Relaxed structures from a DFT study of CH2CNH adsorbed on Al/Ru-terminated RuAl(110)

They can include metastable forms and reference structures, such as a clean host or a free molecule. Learned potentials proposed many of the starting structures, and made any amorphous part.

A slab (Al32C2H3NRu32), relaxed in rev-vdW-DF2 with the first 32 atoms held:
70
Lattice="10.3674 0 0 -3.4558 9.7744 0 0 0 22.5" pbc="T T F"
Ru 0.864 1.222 6
Al 3.456 1.222 6
Ru 6.048 1.222 6
Al 8.639 1.222 6
Al 0 3.665 6
Ru 2.592 3.665 6
Al 5.184 3.665 6
Ru 7.776 3.665 6
Ru -0.864 6.109 6
Al 1.728 6.109 6
Ru 4.32 6.109 6
Al 6.912 6.109 6
Al -1.728 8.553 6
Ru 0.864 8.553 6
Al 3.456 8.553 6
Ru 6.048 8.553 6
Al 0 0 8.116
Ru 2.592 0 8.116
Al 5.184 0 8.116
Ru 7.776 0 8.116
Ru -0.864 2.444 8.116
Al 1.728 2.444 8.116
Ru 4.32 2.444 8.116
Al 6.912 2.444 8.116
Al -1.728 4.887 8.116
Ru 0.864 4.887 8.116
Al 3.456 4.887 8.116
Ru 6.048 4.887 8.116
Ru -2.592 7.331 8.116
Al 0 7.331 8.116
Ru 2.592 7.331 8.116
Al 5.184 7.331 8.116
Ru 0.872 1.217 10.206
Al 3.455 1.232 10.21
Ru 6.053 1.232 10.246
Al 8.652 1.23 10.202
Al -0.005 3.666 10.198
Ru 2.586 3.661 10.211
Ru 7.753 3.664 10.242
Ru -0.858 6.105 10.214
Al 1.729 6.113 10.209
Ru 4.34 6.102 10.204
Al 6.932 6.122 10.196
Al -1.731 8.548 10.224
Ru 0.852 8.549 10.192
Al 3.443 8.54 10.192
Ru 6.045 8.558 10.212
Al 5.173 3.653 10.262
Ru 2.634 0.013 12.301
Al 5.187 0.01 12.282
Ru -0.792 2.441 12.289
Al 1.769 2.441 12.34
Ru 0.821 4.885 12.302
Al 3.367 4.943 12.267
Al 8.608 4.875 12.343
Al -0.017 7.338 12.349
Ru 7.768 7.321 12.308
Ru 2.57 7.366 12.299
Ru 4.39 9.693 12.26
Al 7.056 2.345 12.379
Ru 6.017 4.941 12.402
Al 5.173 7.299 12.357
Al -3.4 9.765 12.355
Ru 4.297 2.562 12.457
C 5.333 3.62 13.859
N 5.939 2.373 13.95
C 5.483 4.793 14.622
H 5.829 1.856 14.83
H 4.636 5.436 14.857
H 6.31 4.834 15.338

A slab (Al32C2H3NRu32), relaxed in rev-vdW-DF2 with the first 32 atoms held:
70
Lattice="10.3674 0 0 -3.4558 9.7744 0 0 0 22.5" pbc="T T F"
Ru 0.864 1.222 6
Al 3.456 1.222 6
Ru 6.048 1.222 6
Al 8.639 1.222 6
Al 0 3.665 6
Ru 2.592 3.665 6
Al 5.184 3.665 6
Ru 7.776 3.665 6
Ru -0.864 6.109 6
Al 1.728 6.109 6
Ru 4.32 6.109 6
Al 6.912 6.109 6
Al -1.728 8.553 6
Ru 0.864 8.553 6
Al 3.456 8.553 6
Ru 6.048 8.553 6
Al 0 0 8.116
Ru 2.592 0 8.116
Al 5.184 0 8.116
Ru 7.776 0 8.116
Ru -0.864 2.444 8.116
Al 1.728 2.444 8.116
Ru 4.32 2.444 8.116
Al 6.912 2.444 8.116
Al -1.728 4.887 8.116
Ru 0.864 4.887 8.116
Al 3.456 4.887 8.116
Ru 6.048 4.887 8.116
Ru -2.592 7.331 8.116
Al 0 7.331 8.116
Ru 2.592 7.331 8.116
Al 5.184 7.331 8.116
Ru 0.851 1.229 10.212
Al 3.447 1.205 10.224
Ru 6.03 1.234 10.205
Al 8.633 1.215 10.196
Ru 2.6 3.644 10.195
Al 0.013 3.671 10.205
Al 5.193 3.687 10.233
Ru 7.778 3.661 10.216
Ru -0.87 6.126 10.198
Al 1.725 6.083 10.191
Ru 0.876 8.541 10.21
Ru 6.063 8.536 10.245
Al -1.712 8.58 10.163
Al 3.461 8.578 10.206
Ru 4.325 6.127 10.261
Al 6.905 6.102 10.266
Al -1.633 4.842 12.241
Ru 7.722 0.103 12.298
Ru -0.838 2.405 12.289
Al 1.75 2.411 12.349
Ru 4.307 2.429 12.313
Al 6.882 2.511 12.335
Ru 0.912 4.875 12.306
Al 3.491 4.853 12.286
Al -0.018 7.289 12.348
Ru 2.497 7.342 12.262
Ru -0.923 9.698 12.313
Al 6.879 9.757 12.344
Al 5.134 0.013 12.354
Ru -2.527 7.333 12.417
Al 5.035 7.478 12.372
Ru 6.164 4.951 12.466
C 6.894 6.262 13.885
N 5.514 6.511 13.951
C 7.293 5.015 14.477
H 8.358 4.813 14.641
H 4.997 6.105 14.742
H 6.641 4.532 15.216

A slab (Al32C2H3NRu32), relaxed in rev-vdW-DF2 with the first 32 atoms held:
70
Lattice="10.3674 0 0 -3.4558 9.7744 0 0 0 22.5" pbc="T T F"
Ru 0.864 1.222 6
Al 3.456 1.222 6
Ru 6.048 1.222 6
Al 8.639 1.222 6
Al 0 3.665 6
Ru 2.592 3.665 6
Al 5.184 3.665 6
Ru 7.776 3.665 6
Ru -0.864 6.109 6
Al 1.728 6.109 6
Ru 4.32 6.109 6
Al 6.912 6.109 6
Al -1.728 8.553 6
Ru 0.864 8.553 6
Al 3.456 8.553 6
Ru 6.048 8.553 6
Al 0 0 8.116
Ru 2.592 0 8.116
Al 5.184 0 8.116
Ru 7.776 0 8.116
Ru -0.864 2.444 8.116
Al 1.728 2.444 8.116
Ru 4.32 2.444 8.116
Al 6.912 2.444 8.116
Al -1.728 4.887 8.116
Ru 0.864 4.887 8.116
Al 3.456 4.887 8.116
Ru 6.048 4.887 8.116
Ru -2.592 7.331 8.116
Al 0 7.331 8.116
Ru 2.592 7.331 8.116
Al 5.184 7.331 8.116
Ru 0.867 1.219 10.214
Al 3.46 1.229 10.223
Ru 6.045 1.222 10.207
Al 8.638 1.222 10.216
Al -0.001 3.665 10.197
Ru 2.592 3.663 10.207
Al 5.179 3.659 10.214
Ru 7.758 3.677 10.216
Ru -0.873 6.121 10.214
Al 1.728 6.108 10.216
Ru 4.336 6.097 10.216
Ru 6.061 8.549 10.214
Al -1.727 8.555 10.191
Ru 0.86 8.555 10.215
Al 3.455 8.552 10.197
Al 6.918 6.12 10.273
Al 5.15 0.024 12.338
Al 1.761 2.42 12.337
Al 6.945 2.417 12.334
Ru -0.839 2.458 12.291
Ru 4.333 2.464 12.314
Ru 0.843 4.859 12.292
Al 3.418 4.91 12.334
Al 8.63 4.875 12.288
Al 5.174 7.319 12.288
Ru 2.596 7.359 12.291
Ru -0.891 9.737 12.286
Ru 4.299 9.746 12.291
Al 10.333 0.011 12.35
Al 0.021 7.302 12.35
Ru -2.564 7.371 12.438
Ru 6.027 4.86 12.546
C 6.622 5.698 14.23
N 7.36 6.745 14.385
C 5.874 4.634 14.775
H 6.396 3.777 15.207
H 4.891 4.837 15.208
H 7.601 7.082 15.323
